Calculated properties

r2SCAN gives monoclinic Fe7Ge3 (C2/m) an elastic constant C11 of 217 GPa, an elastic constant C12 of 136 GPa, an elastic constant C13 of 84.6 GPa, an elastic constant C22 of 173 GPa, an elastic constant C23 of 126 GPa and an elastic constant C33 of 196 GPa.
r2SCAN+rVV10 gives monoclinic Cs2GeSe2S (C2/m) an elastic constant C11 of 27.3 GPa, an elastic constant C12 of 3.4 GPa, an elastic constant C13 of 11.8 GPa, an elastic constant C22 of 38.8 GPa, an elastic constant C23 of 6.2 GPa and an elastic constant C33 of 36.8 GPa.
r2SCAN+rVV10 predicts that orthorhombic AuGe3Te4 (Amm2) has an elastic constant C11 of 109 GPa, an elastic constant C12 of 25.7 GPa, an elastic constant C13 of 51.0 GPa, an elastic constant C22 of 123 GPa, an elastic constant C23 of 30.1 GPa and an elastic constant C33 of 84.9 GPa.
r2SCAN gives monoclinic CuCoLa4 (P2_1/m) an elastic constant C46 of -0.5 GPa.
r2SCAN+U gives FeB4O7 (P21/m) an elastic constant C11 of 406 GPa, an elastic constant C12 of 124 GPa, an elastic constant C13 of 175 GPa, an elastic constant C22 of 421 GPa, an elastic constant C23 of 137 GPa and an elastic constant C33 of 375 GPa.
r2SCAN predicts that monoclinic AlAg2La2 (C2/m) has an elastic constant C11 of 74.8 GPa, an elastic constant C12 of 48.0 GPa, an elastic constant C13 of 43.5 GPa, an elastic constant C22 of 87.6 GPa, an elastic constant C23 of 37.8 GPa and an elastic constant C33 of 69.2 GPa.
r2SCAN predicts that orthorhombic ZnSrBaO3 (Cmcm) (remark: elastically unstable) has an elastic constant C44 of -5.6 GPa, an elastic constant C55 of 47.0 GPa and an elastic constant C66 of 29.6 GPa.
r2SCAN gives monoclinic Cu5Nd5O13 (P2/m) an elastic constant C44 of 76.1 GPa, an elastic constant C55 of 61.0 GPa, an elastic constant C66 of 76.1 GPa, an elastic constant C15 of -15.2 GPa, an elastic constant C25 of 0.2 GPa and an elastic constant C35 of 15.9 GPa.